formula	space group	case	functional	remark	result
clean C54-TiSi2(001)	-	surface Ti atom (bonded to H and 8 Si; level with the adsorbate-free surface's top heavy atom) beside reacted Ta(NtBu)(NEt2)3 (split into C12H29N3Ta (on Si and Ti) and C4H10N (on Si and Ti)), adsorbate coverage of 0.64 per nm²	r2SCAN on r2SCAN+rVV10 geometries	the thin slab distorts; the surface is metastable, as it has a lower form; other products may be lower	Bader atomic charge q(Ti) in the electronic ground state 1.25 e; Bader charge of Ti with the core hole (hole charge included) 0.84 e
an extra Ti atom in amorphous Ta50N32O18	-	relaxed from the largest voids, mean over sites	DFT-r2SCAN	a learned potential made the glass	atoms-in-molecules (AIM) charge on Ti at the saddle of the easiest diffusion jump 1.70 e; Bader volume of Ti at the saddle point of the lowest-barrier hop 9.7 Å^3; Ti magnetic moment at the saddle point of the easiest hop 0.0 Bohr magnetons; minimum Ti–neighbour separation at the saddle point of the most facile hop 1.91 angstrom
hydroxyl-covered anatase TiO2(001) with a terminal OH density of 4.7 × 10¹⁴ cm⁻²	-	Ti atom (in Cl2HOTi; bonded to O and 2 Cl, and to 2 O of the surface) of the adsorbed product of the step O-TiCl3* + H2O → O-TiCl2(OH)* + HCl (earlier: TiCl4 binds at O-H and loses Cl as HCl), adsorbate coverage of 0.78 per nm²	r2SCAN on r2SCAN+rVV10 geometries	the real surface's full reconstruction is left out; the product may have lower forms	Bader atomic charge q(Ti) in the electronic ground state 2.18 e
a-HfO2 between two TiN(111) contacts (5.2 extra O/nm²)	-	Ti atom (bonded to 6 N at 2.07 to 2.16 Å; 2.3 Å into the electrode from the electrode's outer plane) in a stack	DFT-r2SCAN	one small model of the interface; the stack has a lower, rebuilt form	net atomic charge of Ti from Bader analysis of the ground state 1.81 e
clean TiN(100)	-	surface Ti atom (bonded to 5 N, and to N of the adsorbate; 0.1 Å below the adsorbate-free surface's top heavy atom) beside intact adsorbed Hf(NMe2)4, adsorbate coverage of 0.86 per nm²	r2SCAN on r2SCAN+rVV10 geometries	-	Bader atomic charge q(Ti) in the electronic ground state 1.76 e; Bader charge of Ti with the core hole (hole charge included) 1.39 e
one Ti atom on free-standing monolayer 1H-WSe2 with O in place of one Se of the upper face	-	where it lands from below	r2SCAN+rVV10	-	electrons lost by Ti according to Bader charge analysis 0.87 e; μ_Ti (Hirshfeld) 2.53 Bohr magnetons; net spin moment 4 Bohr magnetons; shortest Ti–Se interatomic distance 2.53 angstrom; shortest Ti–W interatomic distance 3.26 angstrom
scandium trialuminide	Pm-3m	Ti replacing Sc at the coherent twin interface with (111) twin plane	DFT-r2SCAN	-	Q_Bader(Ti), site nearest the fault plane 0.97 e; shortest interatomic distance from Ti at the site adjacent to the fault plane (closest site) 2.838 angstrom; Bader charge of Ti far from the fault 0.94 e; shortest bond length of Ti in the bulk-like region away from the fault 2.846 angstrom; relaxation volume far from the fault -6.9 Å^3
one Ti atom adsorbed on a freestanding 1H-MoS2 monolayer bearing one upper-surface V_S, at 6% biaxial tension	-	adsorbed state for incidence from below	r2SCAN+rVV10	-	electrons lost by Ti according to Bader charge analysis 1.30 e; μ_Ti (Hirshfeld) 0.07 Bohr magnetons; net spin moment 2 Bohr magnetons; shortest Ti–S interatomic distance 2.48 angstrom; shortest Ti–Mo interatomic distance 2.57 angstrom